SCAN gives Hg substituting for Al (site 4 of 4) in GaAl2N3 in Cm (1 in 12) a M_tot per cell of 1 μ_B and a max. atomic spin moment ms of 0.297 μ_B.
PBEsol gives Hg_La in hexagonal AuLaO2 in P6_3/mmc (sublattice concentration 1/8) (remark: doubtful) a M_tot per cell of 0.999 μ_B.
r²SCAN gives Ag_Cr in a sheet of CrSiTe3 (sublattice concentration 1/6) (remark: doubtful: the moment doesn't fit the electron count, so bands are partly filled on this k-mesh) a M_tot per cell of 14.5 μ_B and a max. atomic spin moment ms of 3.334 μ_B.
PBE predicts that Al_Zn in stannite Cu2ZnSnS4 (sublattice concentration 1/4) (remark: doubtful) has a M_tot per cell of 0.459 μ_B and a max. atomic spin moment ms of 0.044 μ_B.
r2SCAN+D3(BJ)-ATM gives Ge_N (site 2 of 6) in monoclinic InScN2 in Cm (sublattice concentration 1/18) a M_tot per cell of 1 μ_B and a max. atomic spin moment ms of 0.182 μ_B.
PBE gives a neutral H vacancy in H2NiSO5 in C2/c (36-atom cell) a M_tot per cell of 7.003 μ_B and a max. atomic spin moment ms of 1.618 μ_B.
r2SCAN+D3(BJ) predicts that neutral V_Sn in zinc blende SnC (supercell of 32 atoms) has a M_tot per cell of 4 μ_B and a max. atomic spin moment ms of 0.427 μ_B.
r²SCAN gives neutral V_Zr (site 1 of 3) in triclinic HfZr3S8 in P1 (supercell of 24 atoms) (remark: doubtful) a M_tot per cell of 1.938 μ_B.
PBE+D3(BJ) gives neutral S_In (next to 1 In, 1 Se and 2 Te) in trigonal In2Ga2S2TeSe in P31m (supercell of 24 atoms) (remark: doubtful) a M_tot per cell of 0.205 μ_B and a max. atomic spin moment ms of 0.058 μ_B.
PBEsol predicts that neutral As_i in orthorhombic Al3NPAs in Imm2 (supercell of 30 atoms) has a M_tot per cell of 0.996 μ_B and a max. atomic spin moment ms of 0.208 μ_B.
PBEsol+U gives a neutral H interstitial in delafossite CuScO2 in R-3m (28-atom cell) a M_tot per cell of 1 μ_B and a max. atomic spin moment ms of 0.214 μ_B.
B3LYP gives Zr_Sc in tetragonal NaScO2 in I4_1/amd (sublattice concentration 1/8) (remark: doubtful) a M_tot per cell of 0.003 μ_B and a max. atomic spin moment ms of 0.001 μ_B.
PBEsol predicts that neutral V_O in calcite-type FeCO3 (supercell of 30 atoms) has a M_tot per cell of 24 μ_B and a max. atomic spin moment ms of 3.460 μ_B.
PBEsol predicts that Si substituting for N (next to 3 Al and 1 In) in InAlN2 in P3m1 (under +1.6% of biaxial strain in the (0001) plane (on the ordered crystal's own axes), 12.5% Si) (remark: doubtful) has a M_tot per cell of 0.215 μ_B and a max. atomic spin moment ms of 0.043 μ_B.
PBEsol gives a neutral N vacancy (site 2 of 8) in In4Ga3AlN8 in Cm (32-atom cell) (remark: doubtful) a M_tot per cell of 0.341 μ_B and a max. atomic spin moment ms of 0.028 μ_B.
revPBE gives Bi_Ge in monoclinic GeSiN2O in Cm (Bi doping level: 25%) a M_tot per cell of 1 μ_B and a max. atomic spin moment ms of 0.253 μ_B.